DFT results

Crystal; Symmetry; Functional; Alloy formation enthalpy from the Fm-3m parent compounds Zn2Si and Pb2Si [meV per atom]
ZnPbSi; F-43m, cubic; r²SCAN; 184.9